First-principles data

formula  system  theory  remark  free-surface segregation energy from a substitutional site in bulk Cu (negative if bound) (solute at its most stable site on either fracture surface) [eV]
Mn at the Σ5 (001) twist grain boundary in fcc Cu  one solute atom per 0.64 nm²  DFT (r2SCAN)  not checked against measurements  -0.17